Simulation summary

| formula | symmetry | functional | result | experimental value |
|---|---|---|---|---|
| tetragonal FeF<sub>3</sub> | I4/mcm | r2SCAN+U | density 3.38 g/cm³ | FeF3 (R-3c): density 3.5 g/cm³ |
| Ag5PO4 | P2 | r2SCAN+rVV10 | magnetic moment 0.00 μB/atom | - |